Ti4ZrN6 in #63, C_i by r2SCAN meta-GGA -> single-atom carbon binding energy in the host -3.90 eV, V(host + one C atom) − V(host) 10.5 Å3, difference in total cell magnetic moment (with minus without one interstitial C atom) 0.00 μ_B
Ni2Ca5Sb in #140, C_i by r2SCAN meta-GGA -> single-atom carbon binding energy in the host 0.08 eV, V(host + one C atom) − V(host) 8.8 Å3, difference in total cell magnetic moment (with minus without one interstitial C atom) 0.00 μ_B